According to r2SCAN+D3(BJ), the (001) surface of V4AgS8 (I-4m2) (4.8 Å film) has a net moment of 0.4 μB per atom.
According to DFT (r2SCAN), the (001) surface of Zr2VMnGe2 (P-4m2) (14.1 Å film) (remark: doubtful) has a net moment of 0.4 μB per atom.
According to DFT (r2SCAN), the (110) surface of Fe3Co3Ni (I4mm) (6.9 Å film) has a net moment of 2.2 μB per atom.
At the MS-PBEl level, the (010) RuCoCu2Al5 surface (Imm2) (12.3 Å slab) shows a net moment of 0.2 μB per atom.
At the DFT (r2SCAN) level, the (10-10) Fe3Co2Pt surface (P-3m1) (10.5 Å slab) shows a net moment of 2.3 μB per atom.
At the DFT (PBEsol) level, the (100) surface of MoFePtNi (I-4m2) (5.4 Å film) (remark: doubtful) shows a net moment of 0.5 μB per atom.
According to DFT (r2SCAN), the (110) CoNiCu3 surface (I4mm) (7.0 Å slab) has a net moment of 0.5 μB per atom.
According to r2SCAN+rVV10, the (100) TaFeSi surface (Pnma) (9.2 Å slab) has a net moment of 0.6 μB per atom.
At the DFT (LDA) level, a (0001) film of Co (about 10 Å thick, with Rh for the outermost Co) shows a net moment of 1.1 μB per atom.
At the HISS level, the (110) CrPd4 surface (I4/m) (8.6 Å slab) (remark: not the ground state) shows a net moment of 0.7 μB per atom.
According to DFT (r2SCAN), the (110) Ti2MnFe surface (P4/mmm) (6.2 Å slab) (remark: doubtful) has a net moment of 0.6 μB per atom.
At the DFT (r2SCAN) level, HfMnCu4Ga2 (P4/mmm) shows a net moment of 0.5 μB per atom.
According to HISS, the (010) CrAu8Ag2 surface (P-1) (9.8 Å slab) (remark: not the ground state) has a net moment of 0.4 μB per atom.
At the WC level, the (110) Y3Co2Ni surface (P4/mmm) (9.4 Å slab) shows a net moment of 0.1 μB per atom.
At the hybrid DFT (HSE06) level, the (110) FeCo2Ni2 surface (I4mm) (7.0 Å slab) shows a net moment of 1.7 μB per atom.
According to DFT (PBEsol), MnFe2Ni2 (C2/m) (remark: doubtful) has a net moment of 0.6 μB per atom.
According to DFT (r2SCAN), the (10-11) Co2PtNi2 surface (R-3m) (4.4 Å slab) has a net moment of 1.2 μB per atom.
According to optB88-vdW+U, Be3Mn4Si3O12S (P-43n) (remark: not the ground state) has a net moment of 0.9 μB per atom.
According to DFT (PBEsol), the (010) M'-type GdTaO4 surface (10.9 Å slab) has a net moment of 1.2 μB per atom.
At the DFT (PBEsol) level, Sc2MnRh3 (P-3m1) shows a net moment of 0.7 μB per atom.
At the rev-vdW-DF2+SOC level, SrV3O8 (C2/m) shows a net moment of 0.1 μB per atom.
According to OFR2, MgMnAu2 (P4/mmm) has a net moment of 1.0 μB per atom.
At the PBEsol+D3(BJ) level, LiUN2 (I41/amd) shows a net moment of 0.2 μB per atom.
At the DFT (PBEsol) level, the (100) surface of Ir2CoZn (I-4m2) (7.4 Å film) (remark: doubtful) shows a net moment of 0.1 μB per atom.